Rb2AgAlSb2 (Ibam, No. 72) was studied in r2SCAN+rVV10, where its density equals 4.44 g/cm³ and its cohesive energy equals 2.78 eV/atom.
Within r2SCAN, NiRuBe2 (Fm-3m, No. 225) is found to have a shear modulus of 109 GPa and a Young's modulus of 281 GPa.
Within r2SCAN, K4Sn3Nb8O24 (R3m, No. 160) is found to have a volume of 13 Å³/atom.
Within r2SCAN, ZrSnO4 (P2/c, No. 13) is found to have a lattice thermal conductivity in its best direction at 300 K by the Boltzmann equation in r2SCAN of 14.12 W/(m K).
Within HSE06, Pt3HfO8 (P2/m) is found to have a calculated least direct gap of 2.83 eV.
The (001) surface of LiAlAs2 (Pca21) was studied in r2SCAN (remark: may be polar), where its surface energy equals 0.4 J/m2.
Within revTPSS, L12 Fe3Ni (Pm-3m) is found to have a magnetic moment of 2.1 μB/atom.
Na2W2O7 (Cmce, No. 64) was studied in a symmetry test for piezoelectricity, where its largest coupling of a longitudinal thickness vibration equals 0.0 %, its largest longitudinal piezoelectric strain coefficient equals 0.0 pC/N, its size of the longitudinal piezoelectric coefficient d along c equals 0.0 pC/N, its largest longitudinal piezoelectric stress coefficient equals 0.00 C/m², its largest transverse coefficient e31,f of a clamped film equals 0.00 C/m² and its largest longitudinal piezoelectric voltage coefficient equals 0.0 mV m/N.
Sr5Cu2O8 (I4/mmm, No. 139) was studied in AMSET without the carriers' screening of phonons (r2SCAN's bands fitted to HSE06's, with spin-orbit coupling), where its mobility of holes at 600 K by AMSET equals 2 cm²/(V s), its peak power factor with holes at 600 K by AMSET equals 2.7 μW/(cm K²), its Seebeck coefficient with 10¹⁹ holes per cm³ at 600 K by AMSET equals 449 μV/K, its peak figure of merit with holes at 600 K for an assumed lattice equals 0.15, its mobility of holes at 600 K by AMSET along the second-best axis equals 3 cm²/(V s) and its rate at which polar phonons scatter holes in the pure crystal at 600 K equals 551.1 per ps.
Within r2SCAN, the (001) surface of Cs2PbGe (I41cd) is found to have a surface energy of 0.2 J/m2.
The (111) surface of Fe3Zn (Fm-3m) was studied in r2SCAN, where its work function equals 4.1 eV.
LiAgMgGeTe4 (I-4) was studied in r2SCAN, where its magnetic moment equals 0.0 μB/atom.